First-principles data

| Crystal | System | Method | Remark | Removal energy (at the easiest site found, with any ligands taken from the surface) [eV] |
|---|---|---|---|---|
| 14.9 HF nm⁻² on initially bare 4H-SiC(11-20) | removal of one surface atom as CF4(g), 1.07 nm² slab cell | r2SCAN+rVV10 | not checked against measurements; a rebuilt layer, which a real surface needn't reach; an upper bound | 11.28 |
| initially bare GaAs(110), after adsorbing 17.7 O per nm² | removal of one surface atom as AsO(g), 1.35 nm² cell | r2SCAN+rVV10 | not checked against measurements; a rebuilt layer, which a real surface needn't reach; an upper bound | 4.00 |
| diamond(100)-(2×1), with one H on each dimer atom, after replacing 15.8 H per nm² by F | removal of one surface atom as CF2(g), 1.01 nm² slab cell | HSE06//r2SCAN+rVV10 | not checked against measurements; an upper bound; its electronic state is in doubt | 8.45 |
| H-terminated Ge(110) surface, one H atop each top Ge atom, after Br substitution of 6.6 H nm⁻² | removal of one surface atom as GeBr4(g), 1.36 nm² slab cell | rev-vdW-DF2//r2SCAN+rVV10 | not checked against measurements; an upper bound | 2.23 |
| H-covered ZrN(100) at a coverage of 19.1 H atoms/nm², starting from the clean surface | removal of one surface atom as NH3(g), 0.84 nm² slab cell | rev-vdW-DF2//r2SCAN+rVV10 | not checked against measurements; a rebuilt layer, which a real surface needn't reach; an upper bound | 1.47 |
| asymmetric-dimer Si0.5Ge0.5(100)-p(2×2) dosed from the pristine state to 13.1 adsorbed F per nm² | removal of one surface atom as GeF4(g), 1.23 nm² slab cell | HSE06//r2SCAN+rVV10 | not checked against measurements; a rebuilt layer, which a real surface needn't reach; an upper bound; one random arrangement of the alloy | 5.67 |
| initially bare Si(100), with buckled dimers (p(2×2)), after adsorbing 1.7 S per nm² | removal of one surface atom as Si(g), 1.18 nm² cell | rev-vdW-DF2//r2SCAN+rVV10 | not checked against measurements; an upper bound | 4.94 |
| bromine-modified α-Al2O3(1-102) (1.6 O/nm² of the bare surface replaced, each by 2 Br) | removal of one surface atom as AlBr3(g), 1.22 nm² slab cell | rev-vdW-DF2//r2SCAN+rVV10 | not checked against measurements; a rebuilt layer, which a real surface needn't reach; an upper bound | 4.07 |
| clean hexagonal La2O3(0001) surface after substitution of 1.7 O nm⁻² by 2 Br each | removal of one surface atom as LaBr3(g), 1.20 nm² slab cell | rev-vdW-DF2//r2SCAN+rVV10 | not checked against measurements; an upper bound | 6.09 |